Computed values

HfO$_2$(110) [Fm$\bar{3}$m] deposited on SrBiO$_3$(10$\bar{1}$) [P2$_1$/c] / r2SCAN+rVV10 with HSE06 band edges / valence offset (film less substrate): -1.44 eV / conduction offset (film less substrate): 2.90 eV
P$_2$O$_5$(100) [Pnma] deposited on CaO(100) [Fm$\bar{3}$m] / r2SCAN+rVV10 with HSE06 band edges / valence offset (film less substrate): -5.77 eV / conduction offset (film less substrate): -3.47 eV
Ga$_{0.625}$In$_{0.375}$As/Al$_{0.0625}$Ga$_{0.9375}$As$_{0.75}$Sb$_{0.25}$ heterojunction on GaAs(001) / HSE06+SOC / electron barrier from the first layer into the second: 0.403 eV / hole barrier from the first layer into the second: -0.200 eV / calculated first layer's gap: 0.823 eV / calculated second layer's gap: 1.03 eV
Ta$_3$B$_2$(110) [P4/mbm] on TaN(100) [Fm$\bar{3}$m] / r2SCAN+rVV10 / work of separation: 4.08 J/m² / shortest distance across: 2.18 Å / contact potential: 1.88 eV
C(0001) [P6$_3$/mmc] on HfGe$_2$(021) [Cmcm] / r2SCAN+rVV10 / work of separation: 0.339 J/m² / shortest distance across: 3.30 Å / contact potential: -0.387 eV
amorphous HfO$_2$ with a Rh$_3$Mo overlayer / r2SCAN with HSE06 band edges (remark: a learned potential made the glass; doubtful) / hole barrier: 3.46 eV
R-3m Bi4Se3(0001) on P63/mmc Pm(0001) / r2SCAN+rVV10 / work of separation: 2.11 J/m² / shortest distance across: 2.74 Å / contact potential: 1.47 eV
Cmcm YGe3(001) on R-3m RbHoSe2(0001) / r2SCAN+rVV10 with HSE06 band edges (remark: this method failed a lab check: a barrier's change between two metals on one substrate; 4f levels left out) / electron barrier: 2.53 eV / hole barrier: 0.0376 eV
CdSe$_{0.75}$S$_{0.25}$/CdS heterojunction on CdS(001) / HSE06+SOC / electron barrier from the first layer into the second: 0.112 eV / hole barrier from the first layer into the second: 0.542 eV / calculated first layer's gap: 1.45 eV / calculated second layer's gap: 2.11 eV
WSe$_2$/PtTeSe van der Waals heterostructure / r2SCAN+rVV10 with HSE06 band edges (remark: this method failed a lab check: barrier for holes) / hole barrier from the lower sheet into the upper: -0.332 eV
BaF$_2$(111) [Fm$\bar{3}$m] on CaF$_2$(111) [Fm$\bar{3}$m] / r2SCAN+rVV10 / work of separation: 0.457 J/m² / shortest distance across: 2.20 Å / interface dipole: -0.357 eV
Ba3 O7 Zr2 (I4/mmm) / DFT-r2SCAN / shear modulus: 70 GPa / Young's modulus: 179 GPa
Ag(111) [Fm$\bar{3}$m] on MoS$_2$(0001) [P6$_3$/mmc], coincidence cell 2 / r2SCAN+rVV10 with HSE06 band edges (remark: this method failed a lab check: a barrier's change between two metals on one substrate) / electron barrier: 0.374 eV / hole barrier: 1.07 eV
InOF(011) [Fddd] on SnO$_2$(110) [P4$_2$/mnm] / r2SCAN+rVV10 / work of separation: 1.48 J/m² / shortest distance across: 1.98 Å / interface dipole: -0.575 eV
CaCl$_2$(110) [Pnnm] on Ta$_2$O$_5$(100) [C2/c] / r2SCAN+rVV10 / work of separation: 0.623 J/m² / shortest distance across: 2.31 Å / interface dipole: 1.29 eV
Pnma Ca2SiO4(100) on F-43m GaAs(110) / r2SCAN+rVV10 with HSE06 band edges / valence offset (film less substrate): -2.04 eV / conduction offset (film less substrate): 2.59 eV
Mo(110) in contact with Ta$_2$O$_5$(110) / r2SCAN+rVV10 / spacing: 1.44 Å
InGa$_3$N$_4$(010) [Cm] [wurtzite (11-20)] on MgGeAs$_2$(100) [I$\bar{4}$2d] / r2SCAN+rVV10 / work of separation: 1.47 J/m² / shortest distance across: 1.88 Å / interface dipole: 0.623 eV
MgSc$_2$S$_4$(100) [Fd$\bar{3}$m] on MgSb$_2$O$_6$(001) [P4$_2$/mnm] / r2SCAN+rVV10 / work of separation: 1.81 J/m² / shortest distance across: 1.65 Å / interface dipole: 0.746 eV
Im-3m Ta(100) on I4/mmm CaO2(001) / r2SCAN+rVV10 (remark: this method failed a lab check: work of separation) / work of separation: 12.1 J/m²
P63/mmc Al5C3N(0001) on P63/mmc WSe2(0001) / r2SCAN+rVV10 with HSE06 band edges / valence offset (film less substrate): 0.447 eV / conduction offset (film less substrate): 1.33 eV
SrMg(111) [Pm$\bar{3}$m] on Cu$_3$Al(100) [Pmmn] / r2SCAN+rVV10 / work of separation: 1.86 J/m² / shortest distance across: 2.49 Å / contact potential: -2.00 eV
Bi$_2$GeTe$_4$(0001) [R$\bar{3}$m] deposited on TaON(100) [P2$_1$/c] / r2SCAN+rVV10 with HSE06 band edges / valence offset (film less substrate): 2.39 eV / conduction offset (film less substrate): -0.345 eV
Sr$_2$Si(100) [Pnma] on TaBO$_4$(110) [I4$_1$/amd] / r2SCAN+rVV10 / work of separation: 0.920 J/m² / shortest distance across: 2.42 Å / interface dipole: -2.26 eV
SnSe$_2$/PtSe$_2$ van der Waals heterostructure / r2SCAN+rVV10 / binding energy: 13.8 meV/Å² / spacing: 3.44 Å / interface dipole: -0.0532 eV
TaB$_2$(0001) [P6/mmm] on V$_2$MoO$_8$(010) [Cmm2] / r2SCAN+rVV10 / shortest distance across: 1.94 Å / interface dipole: -1.95 eV
Cr(110) in contact with LiTaO$_3$(10$\bar{1}$0) / r2SCAN+rVV10 (remark: this method failed a lab check: a work of adhesion's change between two substrates) / work of separation: 1.88 J/m² / work of adhesion (at most twice the metal's surface energy): 1.88 J/m² / contact angle: 114 degrees
Pt(111) [Fm$\bar{3}$m] on Ti$_3$AlN(111) [Pm$\bar{3}$m] / r2SCAN+rVV10 / work of separation: 6.11 J/m² / shortest distance across: 2.38 Å / contact potential: 1.22 eV
Ti$_2$GaC(0001) [P6$_3$/mmc] on LiRhO$_2$(0001) [R$\bar{3}$m] / r2SCAN+rVV10 with HSE06 band edges (remark: this method failed a lab check: a barrier's change between two metals on one substrate) / electron barrier: 2.21 eV / hole barrier: 1.17 eV
amorphous Al$_{0.8}$Tb$_{0.2}$O$_{0.91}$N$_{0.39}$/4H-SiC / dielectric-dependent PBE0 (remark: a learned potential made the glass; 4f levels left out) / calculated insulator gap: 4.91 eV
PtSi(100) [Pnma] on Ba$_2$SnO$_4$(001) [I4/mmm] / r2SCAN+rVV10 with HSE06 band edges (remark: this method failed a lab check: a barrier's change between two metals on one substrate) / electron barrier: 0.507 eV / hole barrier: 3.91 eV
In2Se3-oct/GaSe van der Waals heterostructure / r2SCAN+rVV10 with HSE06 band edges / electron barrier from the lower sheet into the upper: -1.92 eV